Calculations on a lone copper adatom on a pseudomorphic Mo monolayer film on Ru(0001) with transition-state theory on PBEsol with r2SCAN+rVV10's prefactor (remark: not checked against measurements; the added element's arrangement is assumed) yield a per-path rate constant for hopping in the lowest-barrier direction at 25 °C of 5.4e+10 s⁻¹.

With transition-state theory on PBEsol with r2SCAN+rVV10's prefactor, we obtain for an isolated Mo adatom on Cu(111) with 25% Pd in the top layer (remark: not checked against measurements; the added element's arrangement is assumed; only a scale, as the barrier is under 3 kT) a per-path rate constant for hopping in the lowest-barrier direction at 250 °C of 6.5e+10 s⁻¹ and a per-path rate constant for hopping in the lowest-barrier direction at 400 °C of 1.2e+11 s⁻¹.

With transition-state theory on PBEsol, we obtain for an isolated Ru adatom on Mo(110) with 25% Mn in the top layer (remark: not checked against measurements; a lower route may have been missed; the added element's arrangement is assumed) a per-path rate constant for hopping in the lowest-barrier direction at 25 °C of 0.038 s⁻¹, a per-path rate constant for hopping in the lowest-barrier direction at 100 °C of 22 s⁻¹, a per-path rate constant for hopping in the lowest-barrier direction at 250 °C of 31000 s⁻¹ and a per-path rate constant for hopping in the lowest-barrier direction at 400 °C of 1.7e+06 s⁻¹.

Calculations on a single Mo adatom on W(110) with transition-state theory on PBEsol with r2SCAN+rVV10's prefactor (remark: the same calculation in r2SCAN+rVV10 missed its lab check on barriers) yield a per-path rate constant for hopping in the lowest-barrier direction at 25 °C of 0.035 s⁻¹, a per-path rate constant for hopping in the lowest-barrier direction at 100 °C of 20 s⁻¹, a per-path rate constant for hopping in the lowest-barrier direction at 250 °C of 29000 s⁻¹ and a per-path rate constant for hopping in the lowest-barrier direction at 400 °C of 1.6e+06 s⁻¹.

With transition-state theory on RPBE, we obtain for a single C adatom on Co(0001) (remark: the same calculation in r2SCAN+rVV10 missed its lab check on barriers; a lower route may have been missed) a per-path rate constant for hopping in the lowest-barrier direction at 25 °C of 2.5e+08 s⁻¹, a per-path rate constant for hopping in the lowest-barrier direction at 100 °C of 2.1e+09 s⁻¹, a per-path rate constant for hopping in the lowest-barrier direction at 250 °C of 2.5e+10 s⁻¹ and a per-path rate constant for hopping in the lowest-barrier direction at 400 °C of 9.8e+10 s⁻¹.